Computed values

wurtzite AlN containing 16.7 at.% gadolinium relative to total cations, cell and ions relaxed to zero stress, single Al40Gd8N48 SQS cell | PBEsol (remark: not checked against measurements) | unit-cell parameter a: 3.234 Å | lattice constant c: 5.103 Å
parallel-aligned InSe homobilayer with AbbA-BccB stacking order, under -2% biaxial strain, stacking listed bottom to top, anions in uppercase | r2SCAN+rVV10 (remark: not checked against measurements) | interlayer spacing d (between the facing atomic planes): 3.167 Å | electrostatic potential offset between vacuum plateaus (top minus bottom): -6.5 mV | rigid-layer shear mode frequency: 11.9 cm-1 | interlayer breathing mode of rigid layers: 22.3 cm-1 | ΔV (electrostatic potential averaged over atomic sites, top layer − bottom layer): -6.6 mV | net number of electrons transferred per unit area from the lower layer to the upper layer: 0.37 ×10¹² cm⁻²
Si-I, Al_Si-Pt_Si complex, charge 0, spin 1/2, about C1 symmetry, nucleus: Si with 4 Si at 2.34 to 2.35 Å, 6.12 Å from the atom with the most spin, mean of 2 alike | DD-PBE0 on HSE06 geometries (remark: the isotropic part lacks core polarization) | ²⁹Si isotropic hyperfine coupling constant: -19.5 MHz | anisotropic ²⁹Si hyperfine constant b (A∥ = a + 2b): -4.65 MHz
the product complex of the gas-phase ligand exchange NbCl5 + AlH3 → NbHCl4 + AlH2Cl, singlet | ωB97X-D3(BJ) | Mayer bond order for the additional inter-reactant Cl-Al bond: 0.72 | net Hirshfeld charge on the first reactant moiety: -0.03 e